With DFT-r2SCAN, we obtain for Ti2MoRh9 (P4/mmm) a bare plasma frequency ω_pl of 5.23 eV, a root-mean-square Fermi velocity of 5.15 ×10⁵ m/s, a ρ_0λ product of 9.75 ×10⁻¹⁶ Ω m², a plasma frequency along the direction where it is lowest of 4.73 eV, a maximum plasma energy ħω_p of 5.47 eV and a resistivity × MFP along the best axis of 8.74 ×10⁻¹⁶ Ω m².
Calculations on Cs3SrMg2H9 (P-3m1) with DFT-r2SCAN yield a ΔE(VB1–VB2) of 0.00 eV.
With DFT-r2SCAN, we obtain for VO2F (P1) an E_hull of 28 meV atom⁻¹, an atomisation energy per atom of 5.42 eV atom⁻¹ and a calculated density of 3.40 g/cm^3.
Calculations on Ti11CuP8 (Pbam) with DFT-r2SCAN yield a magnetic moment of 0.00 μ_B/atom.
With r2SCAN+rVV10 shifted to the HSE06 gap, we obtain for Sr2GeSe2S2 (Ama2) a direct absorption onset at α = 1 μm⁻¹ of 3.79 eV, a calculated optical absorption onset relative to E_g of 0.58 eV, a direct absorption onset at α = 10 μm⁻¹ of 3.96 eV, a 589 nm absorption coefficient due to k-conserving transitions of 0.00 per μm and a photovoltaic efficiency limit of a 0.5 μm film from direct optical transitions of 0.4 %.
With r2SCAN+U, we obtain for Sr6MgW4O18 (P1) a m_h* (5° from c) of 14 m_e.
Calculations on Na2Cu(SeO4)2 (P-1) with r2SCAN+U yield a magnetic moment of 0.08 μ_B/atom.
Calculations on CsNiAsF6 (C2) with r2SCAN+U yield a n(As 4p) per atom summed over filled states of 1.3, a centre of gravity of the occupied As 4p states with respect to the top of the valence band of -5.10 eV, a n(F 2p) per atom summed over filled states of 5.6 and a centre of gravity of the occupied F 2p states with respect to the top of the valence band of -3.56 eV.
Calculations on Na2(NH3)8P3H3 (P21/m) with r2SCAN+rVV10 yield an average volume of sodium atoms by Bader partitioning of 9.4 Å^3, an average volume of phosphorus atoms by Bader partitioning of 26.3 Å^3, an average volume of nitrogen atoms by Bader partitioning of 18.5 Å^3 and an average volume of hydrogen atoms by Bader partitioning of 4.8 Å^3.
With r2SCAN+rVV10 shifted to the HSE06 gap, we obtain for Gd4Te3Se4 (C2/m) a static refractive index n(0) of 2.79, a high-frequency dielectric constant of 7.76, a refractive index n (λ = 589 nm) of 3.21, an optical birefringence (λ → ∞) of 0.167, an optical birefringence at 589 nm of 0.367 and a direct absorption onset at α = 1 μm⁻¹ of 2.26 eV.
With DFT-r2SCAN, we obtain for Sr2ScPd3Sn4 (P-4m2) a N(E_F) with SOC of 0.58 per eV per atom.
With DFT-r2SCAN, we obtain for PtCu2Zn5 (I4/mmm) a hyperbolic spectral bandwidth Δ(ħω) of 0.00 eV and a mean interband ε″ (800–2500 nm) of 36.